We ran r²SCAN, by a search for non-collinear orders on Mn3B (P6_322, no. 182) and found that its net moment with spins free to turn is 0.00 μB per formula unit. When ScCo2TlSe4 (P-3m1, no. 164) is calculated with r²SCAN, by a search for non-collinear orders, the net moment with spins free to turn is 0.00 μB per formula unit. When Mn5Sr2Sb4F2 (P-4m2, no. 115) is calculated with r²SCAN, by a search for non-collinear orders, the net moment with spins free to turn is 2.47 μB per formula unit. When Cr2Mn2NiSe6 (R-3, no. 148) is calculated with r²SCAN, by a search for non-collinear orders, the net moment with spins free to turn is 14 μB per formula unit. When D019 GaMn3 (P6_3/mmc, no. 194) is calculated with LDA, by a search for non-collinear orders, the net moment with spins free to turn is 0.00 μB per formula unit. When antiperovskite IrMn3N is calculated with r²SCAN, by a search for non-collinear orders, the net moment with spins free to turn is 0.00 μB per formula unit. We ran r²SCAN+U+rVV10, by a search for non-collinear orders on Mn3TeI4 (R3m, no. 160) and found that its net moment with spins free to turn is 0.00 μB per formula unit. When Mn6P2Se3 (R3m, no. 160) is calculated with r²SCAN+rVV10, by a search for non-collinear orders, the net moment with spins free to turn is 0.00 μB per formula unit.